Simulation summary

Formula	Space group	System	measured	Theory	Remark	Surface energy [J/m²]
TaRu3	Pm-3m	(111) surface, 4.5 Å film	-	r²SCAN	doubtful: it includes the strain energy of another functional's geometry	2.4
titanium dioxide(10-11) surface	#152	film thickness 3.9 Å	TiO2 (rutile, P42/mnm): mean surface energy 2.2 J/m² (surface enthalpy)	Buckingham (force field)	-	0.6